First-principles data

SevenNet-l3i5+D3(BJ) (machine-learned potential) predicts that Nb3Br8 [R-3m] (+2% biaxial strain in the (0001) plane) has an energy relative to the unstrained cell of 6.903 meV/atom and a mean in-plane stress, positive in tension of 2.075 GPa.